DFT results

DFT (r2SCAN) gives hexagonal LaPd$_6$Sb$_4$ [P$\bar{6}$m2, #187] a mean Bader basin volume (La) of 22.7 Å³, a mean Bader basin volume (Pd) of 18.6 Å³ and a mean Bader basin volume (Sb) of 21.0 Å³.
r²SCAN+rVV10 gives C2H6N4O [P21/c] a mean Bader basin volume (C) of 5.4 Å³, a mean Bader basin volume (H) of 2.7 Å³, a mean Bader basin volume (O) of 17.4 Å³ and a mean Bader basin volume (N) of 17.0 Å³.
DFT (r2SCAN) gives tetragonal Cu$_{15}$Nb$_2$V$_3$Se$_{20}$ [P$\bar{4}$2m, #111] a mean Bader basin volume (Cu) of 14.7 Å³, a mean Bader basin volume (Nb) of 13.9 Å³, a mean Bader basin volume (V) of 10.2 Å³ and a mean Bader basin volume (Se) of 30.3 Å³.
DFT (r2SCAN) predicts that La2AgSbS5 [Cmc21] has a mean Bader basin volume (Ag) of 19.4 Å³, a mean Bader basin volume (La) of 21.1 Å³, a mean Bader basin volume (Sb) of 20.1 Å³ and a mean Bader basin volume (S) of 25.8 Å³.
r²SCAN+rVV10 gives beta-Pb3(PO4)2 [R-3m] a mean Bader basin volume (Pb) of 19.5 Å³, a mean Bader basin volume (P) of 2.8 Å³ and a mean Bader basin volume (O) of 13.7 Å³.
DFT (r2SCAN) gives tetragonal Sr$_3$Nb$_2$O$_7$ [I4/mmm, #139] a mean Bader basin volume (Sr) of 16.9 Å³, a mean Bader basin volume (Nb) of 9.7 Å³ and a mean Bader basin volume (O) of 14.0 Å³.
DFT (r2SCAN) predicts that hexagonal ordered Sc$_{1.5}$In$_{0.5}$N [P6$_3$/mmc, #194] has a mean Bader basin volume (Sc) of 10.2 Å³, a mean Bader basin volume (In) of 30.9 Å³ and a mean Bader basin volume (N) of 14.7 Å³.
r²SCAN+rVV10 gives trigonal Fr$_3$Rb(TeO$_3$)$_2$ [P$\bar{3}$m1, #164] a mean Bader basin volume (Fr) of 40.4 Å³, a mean Bader basin volume (Rb) of 24.1 Å³, a mean Bader basin volume (Te) of 26.9 Å³ and a mean Bader basin volume (O) of 18.4 Å³.
DFT (r2SCAN) predicts that monoclinic Sc$_2$Fe$_{12}$P$_7$ [Pm, #6] has a mean Bader basin volume (Sc) of 10.2 Å³, a mean Bader basin volume (Fe) of 10.5 Å³ and a mean Bader basin volume (P) of 15.7 Å³.
r²SCAN+rVV10 predicts that orthorhombic La$_5$AuSe$_4$ [Immm, #71] has a mean Bader basin volume (La) of 23.4 Å³, a mean Bader basin volume (Au) of 37.0 Å³ and a mean Bader basin volume (Se) of 33.0 Å³.
r²SCAN+rVV10 gives monoclinic Ag$_2$Mg$_3$I$_8$ [C2/m, #12] a mean Bader basin volume (Ag) of 23.4 Å³, a mean Bader basin volume (Mg) of 6.7 Å³ and a mean Bader basin volume (I) of 46.4 Å³.
DFT (r2SCAN) predicts that orthorhombic FeNiIr [Imm2, #44] has a mean Bader basin volume (Fe) of 9.8 Å³, a mean Bader basin volume (Ni) of 10.6 Å³ and a mean Bader basin volume (Ir) of 16.7 Å³.
DFT (r2SCAN) predicts that orthorhombic Nb$_{14}$RuPd [Cmmm, #65] has a mean Bader basin volume (Nb) of 17.1 Å³, a mean Bader basin volume (Ru) of 20.4 Å³ and a mean Bader basin volume (Pd) of 19.7 Å³.
DFT (r2SCAN) predicts that Zr2AgGa2 [C2/m] has a mean Bader basin volume (Zr) of 16.7 Å³, a mean Bader basin volume (Ag) of 20.7 Å³ and a mean Bader basin volume (Ga) of 19.9 Å³.
DFT (r2SCAN) gives cubic antiperovskite Ca3GeO [Pm-3m] a mean Bader basin volume (Ca) of 14.1 Å³, a mean Bader basin volume (Ge) of 46.6 Å³ and a mean Bader basin volume (O) of 15.1 Å³.
r²SCAN+rVV10 gives monoclinic C$_8$H$_{18}$N$_2$NiP$_2$S$_2$ [P2$_1$/c, #14] a mean Bader basin volume (N) of 17.1 Å³, a mean Bader basin volume (H) of 6.6 Å³, a mean Bader basin volume (Ni) of 13.0 Å³, a mean Bader basin volume (C) of 12.1 Å³, a mean Bader basin volume (P) of 10.2 Å³ and a mean Bader basin volume (S) of 30.7 Å³.
DFT (r2SCAN) gives orthorhombic Y$_2$Ga$_3$Ge [Pmm2, #25] a mean Bader basin volume (Y) of 16.8 Å³, a mean Bader basin volume (Ga) of 21.7 Å³ and a mean Bader basin volume (Ge) of 24.7 Å³.
r²SCAN+rVV10 gives orthorhombic C$_{10}$H$_4$F$_2$O$_2$S [Pnma, #62] a mean Bader basin volume (C) of 9.5 Å³, a mean Bader basin volume (H) of 6.1 Å³, a mean Bader basin volume (O) of 14.2 Å³, a mean Bader basin volume (S) of 24.5 Å³ and a mean Bader basin volume (F) of 16.1 Å³.
DFT (r2SCAN) predicts that hexagonal PrCuSi [P6$_3$/mmc, #194] has a mean Bader basin volume (Pr) of 20.8 Å³, a mean Bader basin volume (Cu) of 17.6 Å³ and a mean Bader basin volume (Si) of 23.8 Å³.
DFT (r2SCAN) gives trigonal SrCu$_2$GeS$_4$ [P3$_2$21, #154] a mean Bader basin volume (Sr) of 19.1 Å³, a mean Bader basin volume (Cu) of 14.6 Å³, a mean Bader basin volume (Ge) of 13.1 Å³ and a mean Bader basin volume (S) of 26.0 Å³.
DFT (r2SCAN) predicts that triclinic TaO$_2$(OH) [P1, #1] has a mean Bader basin volume (Ta) of 9.2 Å³, a mean Bader basin volume (O) of 14.9 Å³ and a mean Bader basin volume (H) of 1.6 Å³.
DFT (r2SCAN) gives rhombohedral Na$_2$Sr(CO$_3$)$_2$ [R$\bar{3}$, #148] a mean Bader basin volume (Na) of 8.5 Å³, a mean Bader basin volume (Sr) of 17.7 Å³, a mean Bader basin volume (C) of 3.3 Å³ and a mean Bader basin volume (O) of 16.7 Å³.
DFT (r2SCAN) gives monoclinic TiSn$_9$O$_{20}$ [C2/m, #12] a mean Bader basin volume (Ti) of 7.0 Å³, a mean Bader basin volume (Sn) of 9.9 Å³ and a mean Bader basin volume (O) of 13.1 Å³.
DFT (r2SCAN) gives monoclinic La$_4$AuGa [P2$_1$/m, #11] a mean Bader basin volume (La) of 28.4 Å³, a mean Bader basin volume (Au) of 35.6 Å³ and a mean Bader basin volume (Ga) of 33.2 Å³.